Calculated properties

Task: estimate the HSE06 on r²SCAN geometries result for Si on Ga's site at the P core of the perfect 60° dislocation in cubic GaP (gallium phosphide) [F-43m, cubic] (Burgers vector 1/2⟨110⟩, line along ⟨110⟩, glide plane (111), core structure: glide set, with a 5/7 ring and a single period, one defect per 15.4 Å of line) (remark: not checked against measurements).
Answer: stable q (core site, EF − EV = Eg/2) 1 e and most stable charge state in the bulk with the Fermi level at mid-gap 1 e

Task: estimate the HSE06 on r²SCAN geometries result for interstitial Cu at the Al core of the 90° Shockley partial in cubic AlAs (aluminum arsenide) [F-43m, cubic] (Burgers vector 1/6⟨112⟩, line along ⟨110⟩, glide plane (111), core structure: glide set, with the double-period reconstruction, one defect per 16.1 Å of line) (remark: not checked against measurements).
Answer: stable q (core site, EF − EV = Eg/2) 1 e and most stable charge state in the bulk with the Fermi level at mid-gap 1 e

Q: What does HSE06 on r²SCAN geometries give for Nb on Si's site at the Si core of the basal 90° Shockley partial in SiC [P63mc] (4H polytype, Burgers vector 1/3⟨1-100⟩, line along ⟨11-20⟩, glide plane (0001), core structure: glide set, with the double-period reconstruction, one defect per 12.3 Å of line) (remark: not checked against measurements)?
A: The stable q (core site, EF − EV = Eg/2) is 1 e, the most stable charge state in the bulk with the Fermi level at mid-gap is 1 e, the +1/0 charge-state transition energy at the dislocation core, referenced to the bulk valence band edge is 1.59 eV, the 0/-1 charge-state transition energy at the dislocation core, referenced to the bulk valence band edge is 2.64 eV, the charge transition level ε(+1/0) in the bulk, relative to the VBM is 2.09 eV and the charge transition level ε(0/-1) in the bulk, relative to the VBM is 2.82 eV.